We ran r2SCAN+rVV10 on SiH3(NMe2) adsorbed on Si(100)-(2×1), with one Br on each dimer atom (not dissociated, surface concentration 0.85E14 cm-2) and found that its surface deformation energy is 0.00 eV, its deformation energy of the adsorbate is 0.00 eV, its adsorbate-surface interaction energy E_int at the adsorbed geometry is -0.38 eV and its non-local dispersion part of the adsorption energy is -0.23 eV.

We ran r2SCAN+rVV10 on PH3 adsorbate on Si–H-functionalized α-cristobalite SiO2(101) (Si–H: 4.9 nm⁻²) (not dissociated, surface concentration 0.61E14 cm-2) and found that its surface deformation energy is 0.00 eV, its deformation energy of the adsorbate is 0.00 eV, its adsorbate-surface interaction energy E_int at the adsorbed geometry is -0.18 eV, its non-local dispersion part of the adsorption energy is -0.11 eV, its change in zero-point energy upon adsorption is 0.03 eV and its top harmonic vibrational wavenumber of the adsorbate is 2421 cm⁻¹.